First-principles data

When 2H-tungsten telluride is calculated with LDA, the median photon energy of the optical transitions is 3.297 eV. We ran r2SCAN on Al₅GaP₅Sb (P3m1) and found that its density is 3.058 g/cm3, its average nearest-neighbor distance is 2.387 Å, its lattice constant a is 3.945 Å, its c-axis length is 19.39 Å and its average nearest-neighbor distance at the 4-coordinate Sb site is 2.566 Å.